Calculated properties

gas-phase protolysis WH2Cp2 + CH3C(O)OH → WH2(CH3C(O)O)Cp + CpH; PW6B95-D3(BJ)//ωB97X-D3(BJ) (remark: the same calculation in ωB97M-V missed its lab check on activation energies; the saddle lies below the separated products); enthalpic barrier at 298 K from infinitely separated reactants along the singlet reaction path: 138.0 kJ mol⁻¹
a-Al2O3 on a-In3GaZn2O8, O atom (bonded to 1 H at 1.00 Å and 2 Al at 1.80 to 1.83 Å; bonded to the added H; 2.0 Å into the amorphous Al2O3 from the interface) at an O vacancy with added 2 H (charge +4; 0.3 Å into the amorphous In3GaZn2O8 from the interface) in a stack; r²SCAN ΔSCF on HSE06 geometries (remark: atoms' shifts narrowly missed their lab check; one small model of the interface; includes a wider rearrangement of the stack; an unsure alignment; the passivant doesn't stay bonded at the defect; a lower structure may be missing); O 1s core-electron binding energy shift (ΔCEBE), zeroed at the interior average of the amorphous Al2O3 film without the defect: 2.35 eV
the reaction Ti(CH3)2(Cp)* → Ti(CH3)(Cp)* + CH3* on Si-terminated TiSi(210) (axes b < c < a); optB88-vdW//rev-vdW-DF2 (remark: the same calculation in rev-vdW-DF2 missed its lab check); intrinsic activation energy of the surface step, from the adsorbed reactant: 0.53 eV
sphalerite (ZnS), Ag–Cl complex (Ag_Zn–Cl_S), most favourable atomic arrangement for each defect charge; DD-r²SCAN (remark: not checked against measurements); minimum eigenvalue of the elastic dipole tensor P(q = +1), electron chemical potential at the VBM (positive for a defect that expands the host): 3.3 eV; middle eigenvalue of the elastic dipole tensor, charge state +1, E_F at the valence band maximum (positive for lattice expansion): 7.7 eV; largest principal value of the elastic dipole tensor in charge state +1 with the Fermi level at the VBM (positive for lattice expansion): 9.5 eV
a-In–Ga–Zn–O with cation ratio In:Ga:Zn = 1:3:2, Ga atom (bonded to 4 O; 3.93 Å from the defect) at an O vacancy holding one H (charge -1; as H on metal; the missing O was bonded to 2 Ga and 1 Zn; nearest metals Ga at 1.5 Å, Ga at 1.6 Å, Zn at 2.0 Å, Ga at 3.5 Å and Zn at 3.5 Å); r2SCAN (remark: such values missed their lab check; a learned potential made the glass; metals trap two of the electrons, and in HSE06 such forms are almost never as stable as charge +1); quadrupole interaction constant C_Q of the ⁷¹Ga nucleus: 21.1 MHz; electric field gradient asymmetry parameter: 0.10
a-In–Ga–Zn–O with cation ratio In:Ga:Zn = 3:1:1, O atom (neighbours Ga at 2.04 Å (which has 5 O), In at 2.14 Å (5 O), Zn at 2.18 Å (4 O), In at 2.29 Å (6 O); 2.96 Å from the defect) at an O vacancy (charge +2; the missing O was bonded to 4 In; nearest metals In at 2.2 Å, In at 2.6 Å, In at 2.7 Å, In at 3.1 Å and In at 3.6 Å), spectral broadening 1 eV, measured ZnO peak used as the energy calibration standard; LAK with a full core hole on r²SCAN geometries (remark: not checked against measurements; a learned potential made the glass); O K-edge XANES peak height (absolute cross section, peak 1 of 3): 1.24 Mb; cross section at the 2nd of 3 maxima in the O K-edge NEXAFS: 0.71 Mb; σ_peak (O K-edge XAS, peak 3 of 3): 0.33 Mb
amorphous In-Ga-Zn oxide (In:Ga:Zn = 2:3:1), O atom (bonded to 2 In and 1 Ga at 1.81 to 2.18 Å), defect-free, quenched sample 7; r²SCAN with semicore states (remark: such values missed their lab check; a learned potential made the glass); ¹⁷O C_Q: 4.61 MHz
the aqueous cleavage of the Si-O bond of Si(CH3)(OH)2-OSiH3 (a cluster model of a low-k organosilicate) by water, 4 further explicit waters, in pure water, associative path; ωB97M-V/C-PCM//B3LYP-D4 (remark: this method missed its lab check); Gibbs energy change ΔG for forming the prereaction complex from the separated reactants at 25 °C: 15.6 kJ mol⁻¹; Gibbs energy change at 25 °C on going from the separated reactants to transition state 1 (Si-O formation accompanied by 2 H transfers): 106.1 kJ mol⁻¹; free energy of the adduct intermediate relative to the isolated reactants at 25 °C: 106.4 kJ mol⁻¹; relative Gibbs energy of TS2 (Si-O cleavage and H transfer, 25 °C, separated reactants = 0): 107.2 kJ mol⁻¹; product-complex free energy at 25 °C, referenced to the free reactants: 32.2 kJ mol⁻¹
V_N–H complex near the Si3N4/polar GaN interface, N-face (000-1) GaN/a-Si3N4 interface 2, 1.4 Å into the Si3N4; HISS (remark: one site in one model; one charge is only metastable; the passivant doesn't stay bonded at the defect; its depth differs with its charge; the same calculation in HSE06 missed its lab check); thermodynamic charge-state transition energy (+2/+1) from the valence band top of GaN: 4.98 eV
Si-I, As–Si complex (As_Si–Si_i), net magnetization 1 μB (q = +2), 0 μB (q = +1), metastable geometry for q = +1; DD-r²SCAN (remark: one charge is never the lowest (negative U); it has rearranged away from the named sites; the pair isn't bound at some charges); (+2/+1) double donor level above the valence band: 0.35 eV; (+2/+1) double donor level below the conduction band: 0.80 eV
a Si dangling bond (backed by two O and one Si) with added F near the interface of SiO2 on Si(001) (model 2), 0.9 Å into the amorphous SiO2 from interface 1; r2SCAN (remark: one site in one model; the defect moves or rebonds away from this site; the site was built around H, so may be tight; a lower structure may be missing; not checked against measurements); BE w.r.t. interstitial F at 7.2 Å into Si (BE > 0 if bound, E_F = E_VBM of Si): 1.98 eV; binding energy with respect to the fluorine interstitial 7.2 Å deep in the silicon (positive when bound) for a Fermi level in the middle of the silicon band gap: 2.73 eV; binding energy relative to interstitial F at a depth of 7.2 Å in the Si (positive if bound) with the Fermi level at the Si conduction band minimum: 3.00 eV
wurtzite AlN [P63mc], O on N's site next to Ti on Al's site, charge -1, spin 3/2, about C1 symmetry, nucleus: O with 3 Al at 1.80 to 1.91 Å and 1 Ti at 2.16 Å, part of the defect, 2.16 Å from the atom with the most spin; r²SCAN on HSE06 geometries; oxygen-17 quadrupole coupling constant (QCC): 1.59 MHz; Voronoi atomic spin population ρ: 0.131 electrons